{"compound": "gaseous BMe3(SMe2)", "system": "name: (dimethyl sulfide)trimethylboron", "method": "ωB97M-V//ωB97X-D3(BJ)", "S 3p share of the orbital emptied by vertical ionization [%]": 55, "C 2p share of the orbital emptied by vertical ionization [%]": 23, "H 1s share of the orbital emptied by vertical ionization [%]": 13, "B 2p share of the orbital emptied by vertical ionization [%]": 6, "root-mean-square radius of the orbital emptied by vertical ionization [Å]": 2.0}